Calculated properties

1. Hg2Mg6S7Se in P3m1, no. 156, in the Hg2Cd6S7Se lattice: PBEsol effective mass of electrons 0.17 m_0
2. Pd7Ni2Sn2Sb in P-3m1, no. 164: PBEsol calculated VBM–CBM gap 0.0 eV
3. Hf3Pt in Cmcm: r2SCAN formation energy -0.6 eV per atom
4. delafossite AgScO2: mTASK reciprocal of the direction-averaged inverse hole effective mass 0.748 m_0
5. RuAl2 in Pnma, no. 62: HSE06 formation energy -0.8 eV per atom
6. Cu2ScInO4 in R-3m, no. 166: r2SCAN formation energy -2.0 eV per atom
7. Ag2GeS2Te in Cmc21: LDA (remark: doubtful: it includes the strain energy of another functional's geometry) formation energy -0.1 eV per atom
8. NaLaIn2Cl6 in R3: PBEsol density 3.268 g/cm^3, mean NN distance 2.829 angstrom, lattice constant a 7.579 angstrom, lattice parameter c 18.52 angstrom, ⟨d_NN⟩ (Na site, 6-fold coordination) 2.810 angstrom
9. MnFe3Pd in I4mm: r2SCAN atomic volume 13 Å³/atom
10. TaIr8 in I4/mmm, no. 139: PBEsol formation energy -0.2 eV per atom
11. Co3Cu in P-6m2, no. 187, ε_biax = +1.6% in the (0001) plane: WC calculated VBM–CBM gap 0.0 eV
12. Y2Ni3AlGe4 in P-4m2, no. 115: MACE-MPA-0 (machine-learned potential) VRH shear modulus G 34.09 GPa, VRH Young's modulus 92.68 GPa, elastic stiffness c11 164.0 GPa, elastic stiffness c12 64.95 GPa, elastic stiffness c13 89.62 GPa, elastic stiffness c33 179.1 GPa
13. NiFe3O6 in Cmmm, no. 65, uniaxial ε_[001] = -4.5%, ε_⊥ = 0: PBEsol density of states within about 0.2 eV of the Fermi energy 0.690 states/eV per atom, degree of spin polarisation around E_F -26.80 %, highest spin moment of any atom 1.668 Bohr magnetons
14. In3Ga4SbAs6 in Cm: r2SCAN lattice constant a 18.33 angstrom, unit-cell parameter b 4.177 angstrom, lattice parameter c 10.22 angstrom, density 5.463 g/cm^3, mean NN distance 2.514 angstrom, lattice parameter β (conventional cell) 111.9 deg
15. Hf6NO in R-3, no. 148, under 6 GPa pressure: HSE06 calculated VBM–CBM gap 0.0 eV
16. Ba3Sr2CaO6 in C2, no. 5: DD-RSH-CAM calculated VBM–CBM gap 5.2 eV